Calculated properties

When AlPt₂TiSr (No. 119) is calculated with r²SCAN-L, the enthalpy of formation is -0.9 eV atom⁻¹.
When ordered Mg₀.₅Cd₁.₅Pd (No. 191) is calculated with PBEsol, the bulk modulus B0 is 90 GPa.
We ran HSE06 on ScAsSe₃ (No. 11) and found that its computed minimum direct energy gap is 1.320 eV.
When Rh5Au (P4/mmm) is calculated with HSE06, the computed energy band gap is 0.0 eV.
When AgZnPO₄ (silver zinc phosphate) (No. 82) (+1.6% biaxial strain in the (001) plane) is calculated with PBEsol+U (remark: without LO-TO splitting), the top zone-centre optical mode is 992 cm⁻¹.
When VS₂ (vanadium(IV) sulfide) (No. 160) is calculated with LDA, the DOS near EF (about ±0.2 eV) is 0.976 states/eV per atom, the mean Fermi velocity ⟨vF⟩ is 1.972 10⁵ m/s, the spin polarization near the Fermi level is -9.37 % and the largest local magnetic moment (spin contribution) is 0.209 μB.
We ran PET-OMat-S (machine-learned potential) on Au₈VNb (No. 65) (remark: without LO-TO splitting) and found that its top zone-centre optical mode is 208 cm⁻¹.
We ran SevenNet-0+D3(BJ) (machine-learned potential) on MoCaPb₂O₆ (No. 12) and found that its bulk modulus B0 is 100 GPa.
We ran r²SCAN+D4 on Ca8N2P2TeSe (Amm2) and found that its average electron effective mass is 0.37 m₀.
We ran SevenNet-0 (machine-learned potential) on GaZn₂CaSi (No. 119) and found that its enthalpy of formation is -0.3 eV atom⁻¹.
When C₅H₃ClN₂O₂ (No. 1) (at 4 GPa) is calculated with r²SCAN+D3(BJ), the computed energy band gap is 2.5 eV.
We ran r2SCAN on Mo4W5 (P-3m1) and found that its D_calc is 15.24 g cm⁻³, its ⟨dNN⟩ is 2.729 Å, its lattice parameter a is 4.474 Å, its lattice parameter c is 8.191 Å and its average of the 14 shortest interatomic distances from the Mo site is 2.918 Å.
We ran HISS on AlCoRhNi (Pmmm) (remark: doubtful: it relaxed to a cell whose proportions differ from the given one's by over 8%) and found that its atomic volume is 13 Å^3/atom.
We ran PET-OMat-S (machine-learned potential) on B₂AlP₂As (No. 119) and found that its polycrystalline shear modulus in the Voigt-Reuss-Hill approximation is 81.85 GPa, its Young's modulus (Voigt–Reuss–Hill average) is 199.2 GPa, its elastic modulus C11 is 227.1 GPa, its elastic modulus C12 is 36.82 GPa, its elastic modulus C13 is 74.12 GPa and its elastic modulus C33 is 236.6 GPa.
We ran HSE06 on tetragonal Fe2B (I4/mcm) (at 4 GPa) (remark: without LO-TO splitting) and found that its top zone-centre optical mode is 576 cm⁻¹.
We ran PBEsol on AlGa₂Ca₄ (No. 166) and found that its electron-phonon resistivity at 300 K is 39 μΩ·cm.
We ran rev-vdW-DF2 on Ag2MgHgF6 (R3) (on the lattice of Na2MgHgF6) and found that its computed minimum direct energy gap is 0.966 eV.
When ordered Sn₀.₅Si₀.₁₂₅Ge₀.₃₇₅ (No. 25) is calculated with SevenNet-l3i5 (machine-learned potential), the atomic volume is 29 Å^3/atom.
When In₂PtRhTi₂ (No. 187) is calculated with SevenNet-l3i5 (machine-learned potential), the bulk modulus B0 is 140 GPa.
When Co₄AsP₃SeS₃ (No. 146) is calculated with HSE06, the maximum zone-centre vibrational frequency of the computational cell is 482.9 cm⁻¹ and the energy of mixing ΔE_mix (reference states: Co₄P₄SeS₃ and Co₄As₄SeS₃, both in space group R3) is 17.09 meV atom⁻¹.
When Al₃Pt₂Mo₂Ti (No. 99) is calculated with PBEsol (remark: without LO-TO splitting), the top zone-centre optical mode is 365 cm⁻¹.
When Sn₂Hf₂O (No. 123) is calculated with HSE06, the computed energy band gap is 0.0 eV.
We ran PBEsol on Nb₂ZrSi₂C₅ (No. 156) and found that its lowest optical phonon frequency at Γ (imaginary shown as negative) is 27.02 cm⁻¹.
We ran HSE06 on CrB-type nickel monoboride (+1.5% shear strain between [010] and [100]) (remark: without LO-TO splitting) and found that its top zone-centre optical mode is 797 cm⁻¹.
When ordered BaTeSe₀.₅S₀.₅ (No. 1) (-1.2% biaxial strain in the (001) plane) is calculated with vdW-DF, the computed energy band gap is 0.3 eV.
We ran HSE06 on K2MgH3F (Immm) (at 6 GPa) and found that its computed energy band gap is 5.0 eV.
We ran PBEsol on Sc2AgCu (Cmcm) and found that its lowest optical phonon frequency at Γ (imaginary shown as negative) is 35.21 cm⁻¹, its electron-phonon coupling strength λ is 0.400 and its electron mean free path at room temperature is 4.464 nm.
When ordered Cd₀.₂₅Mg₀.₂₅Zn₀.₅Te (No. 82) is calculated with PET-OMat-S (machine-learned potential), the bulk modulus B0 is 38 GPa.
When Mg4ZnO5 (R-3m) (+1.6% biaxial strain in the (0001) plane) is calculated with r2SCAN, the computed minimum direct energy gap is 4.102 eV.
We ran PBEsol on Cr₂MnMo₃V₆ (No. 65) (+1.2% uniaxial strain along [010]) and found that its DOS near EF (about ±0.4 eV) is 0.766 states/eV per atom, its energy difference ΔE with respect to the unstrained lattice is 0.952 meV atom⁻¹ and its uniaxial stress (tension positive) is 1.980 GPa.
When SiPtO₄ (No. 109) is calculated with r²SCAN+rVV10, the enthalpy of formation is -1.8 eV atom⁻¹.
We ran PBEsol on GaNbO₄ (gallium orthoniobate) (No. 82) (+2% uniaxial strain along [110], other dimensions held) and found that its lowest optical phonon frequency at Γ (imaginary shown as negative) is 79.04 cm⁻¹, its average electronic part of the relative permittivity is 2.467, its polarization-averaged long-wavelength refractive index is 1.571 and its birefringence (ne − no) is 0.010.